crystal	symmetry	case	theory	remark	result
WSi2	I4/mmm	dissolved Au, rich limits set by the pure elements or spontaneous vacancies, ignoring other compounds	optB86b-vdW on r2SCAN geometries	not checked against measurements; may not be converged with the cell's size; this route is in doubt	Q_int (equilibrium, W-rich, from the most stable site) 5.65 eV; Q_int (equilibrium, Si-rich, from the most stable site) 5.19 eV
TiC	#225	dissolved Ag, element-rich limits at μi = μi(pure element) or where a vacancy formation energy reaches zero, other compounds neglected	DFT (r2SCAN)	not checked against measurements	Q_int (equilibrium, Ti-rich, from the most stable site) 7.24 eV; Q_int (equilibrium, C-rich, from the most stable site) 6.44 eV
TaC	#225	dissolved Pt, element-rich limits at μi = μi(pure element) or where a vacancy formation energy reaches zero, other compounds neglected	optB86b-vdW on r2SCAN geometries	not checked against measurements	Q_int (equilibrium, Ta-rich, from the most stable site) 7.97 eV; Q_int (equilibrium, C-rich, from the most stable site) 7.52 eV
NiSi	#62	dissolved Sn, element-rich limits at μi = μi(pure element) or where a vacancy formation energy reaches zero, other compounds neglected	optB86b-vdW on r2SCAN geometries	not checked against measurements	Q_int (equilibrium, Ni-rich, from the most stable site) 5.59 eV; Q_int (equilibrium, Si-rich, from the most stable site) 4.61 eV
WN	#221	dissolved Zn, element-rich limits at μi = μi(pure element) or where a vacancy formation energy reaches zero, other compounds neglected	DFT (r2SCAN)	not checked against measurements	Q_int (equilibrium, W-rich, from the most stable site) 5.31 eV; Q_int (equilibrium, N-rich, from the most stable site) 5.31 eV
MoSi2	#139	dissolved Ni, element-rich limits at μi = μi(pure element) or where a vacancy formation energy reaches zero, other compounds neglected	optB86b-vdW on r2SCAN geometries	not checked against measurements; may not be converged with the cell's size; this route is in doubt	Q_int (equilibrium, Mo-rich, from the most stable site) 4.28 eV; Q_int (equilibrium, Si-rich, from the most stable site) 4.35 eV
Mo2C	Pbcn	dissolved W, rich limits set by the pure elements or spontaneous vacancies, ignoring other compounds	optB86b-vdW on r2SCAN geometries	not checked against measurements; this route is in doubt	Q_int (equilibrium, Mo-rich, from the most stable site) 6.75 eV; Q_int (equilibrium, C-rich, from the most stable site) 7.03 eV
Mo2N	#141	dissolved Cu, element-rich limits at μi = μi(pure element) or where a vacancy formation energy reaches zero, other compounds neglected	PBEsol on r2SCAN geometries	not checked against measurements; the host's order may not be its lowest; the perfect host can distort, which makes this less sure; a lower, rearranged form of the interstitial may be missing; this route is in doubt	Q_int (equilibrium, Mo-rich, from the most stable site) 4.88 eV; Q_int (equilibrium, N-rich, from the most stable site) 5.18 eV
HfN	#225	dissolved Au, element-rich limits at μi = μi(pure element) or where a vacancy formation energy reaches zero, other compounds neglected	optB86b-vdW on r2SCAN geometries	not checked against measurements	Q_int (equilibrium, Hf-rich, from the most stable site) 8.58 eV; Q_int (equilibrium, N-rich, from the most stable site) 8.99 eV
TiSi2	#70	dissolved Ge, element-rich limits at μi = μi(pure element) or where a vacancy formation energy reaches zero, other compounds neglected	PBEsol on r2SCAN geometries	not checked against measurements	Q_int (equilibrium, Ti-rich, from the most stable site) 3.98 eV; Q_int (equilibrium, Si-rich, from the most stable site) 2.97 eV
MoP	#187	dissolved Cu, element-rich limits at μi = μi(pure element) or where a vacancy formation energy reaches zero, other compounds neglected	optB86b-vdW on r2SCAN geometries	not checked against measurements	Q_int (equilibrium, Mo-rich, from the most stable site) 4.06 eV; Q_int (equilibrium, P-rich, from the most stable site) 4.23 eV
CoSi2	#225	dissolved W, element-rich limits at μi = μi(pure element) or where a vacancy formation energy reaches zero, other compounds neglected	optB86b-vdW on r2SCAN geometries	not checked against measurements	Q_int (equilibrium, Co-rich, from the most stable site) 3.59 eV; Q_int (equilibrium, Si-rich, from the most stable site) 2.99 eV
Ta2N	P-31m	dissolved Ag, rich limits set by the pure elements or spontaneous vacancies, ignoring other compounds	DFT (r2SCAN)	not checked against measurements	Q_int (equilibrium, Ta-rich, from the most stable site) 5.85 eV; Q_int (equilibrium, N-rich, from the most stable site) 7.40 eV
Ti2N	#136	dissolved Mn, element-rich limits at μi = μi(pure element) or where a vacancy formation energy reaches zero, other compounds neglected	optB86b-vdW on r2SCAN geometries	not checked against measurements	Q_int (equilibrium, Ti-rich, from the most stable site) 2.00 eV; Q_int (equilibrium, N-rich, from the most stable site) 4.17 eV
TiB2	#191	dissolved W, element-rich limits at μi = μi(pure element) or where a vacancy formation energy reaches zero, other compounds neglected	optB86b-vdW on r2SCAN geometries	not checked against measurements; may not be converged with the cell's size; this route is in doubt	Q_int (equilibrium, Ti-rich, from the most stable site) 12.32 eV; Q_int (equilibrium, B-rich, from the most stable site) 15.61 eV
ZrN	Fm-3m	dissolved W, rich limits set by the pure elements or spontaneous vacancies, ignoring other compounds	PBEsol on r2SCAN geometries	not checked against measurements	Q_int (equilibrium, Zr-rich, from the most stable site) 8.98 eV; Q_int (equilibrium, N-rich, from the most stable site) 11.95 eV
Ta	#229	dissolved Cu	PBEsol on r2SCAN geometries	the same calculation in r2SCAN missed its lab check	equilibrium activation enthalpy of interstitial diffusion, with its most stable site as the zero of energy 3.09 eV